With r2SCAN+rVV10, we obtain for CaY2SbPo2 (P-3m1, #164) a smallest unscreened plasma frequency for any polarisation direction of 1.56 eV, a maximum plasma frequency over all directions of 3.52 eV, a square root of the Fermi-surface average of v_F² of 6.36 10⁵ m/s, a ρλ product of 35.0 10⁻¹⁶ Ω m², a (ρλ)_min (best transport axis) of 25.6 10⁻¹⁶ Ω m² and a ρλ figure of merit along the least favorable axis of 129.0 10⁻¹⁶ Ω m². Calculations on HfNiAs (Pnma, #62) with DFT-PBE yield a smallest unscreened plasma frequency for any polarisation direction of 2.26 eV, a maximum plasma frequency over all directions of 3.17 eV, a square root of the Fermi-surface average of v_F² of 2.95 10⁵ m/s, a ρλ product of 21.2 10⁻¹⁶ Ω m², a (ρλ)_min (best transport axis) of 15.0 10⁻¹⁶ Ω m² and a ρλ figure of merit along the least favorable axis of 29.0 10⁻¹⁶ Ω m². With DFT (r2SCAN), we obtain for Ni3Be2Si4 (P-3m1, #164) a smallest unscreened plasma frequency for any polarisation direction of 6.24 eV, a maximum plasma frequency over all directions of 7.63 eV, a square root of the Fermi-surface average of v_F² of 8.43 10⁵ m/s, a ρλ product of 8.3 10⁻¹⁶ Ω m², a (ρλ)_min (best transport axis) of 7.4 10⁻¹⁶ Ω m² and a ρλ figure of merit along the least favorable axis of 10.9 10⁻¹⁶ Ω m². Calculations on PtTe (R-3m, #166) with DFT (r2SCAN) yield a smallest unscreened plasma frequency for any polarisation direction of 3.11 eV, a maximum plasma frequency over all directions of 5.32 eV, a square root of the Fermi-surface average of v_F² of 6.39 10⁵ m/s, a ρλ product of 14.7 10⁻¹⁶ Ω m², a (ρλ)_min (best transport axis) of 11.7 10⁻¹⁶ Ω m² and a ρλ figure of merit along the least favorable axis of 30.9 10⁻¹⁶ Ω m².